DFT results

Calculations on a vacancy–H defect pair (Va_Hf–H_i) in monoclinic HfO2 (P21/c) (net magnetization 0 μB (q = +1), 1 μB (q = 0), metastable geometry for q = 0) with hybrid DFT (HSE06) (remark: a lower electronic state was found; the carrier changes its orbital on the way; one vibration describes it poorly; the host also self-traps holes; such barriers missed their lab check, and real ones can be far lower) yield a classical barrier to hole trapping by the defect in charge state 0, from configuration-coordinate curves of 0.13 eV and a Marcus hole-capture barrier, q = 0 of 0.17 eV.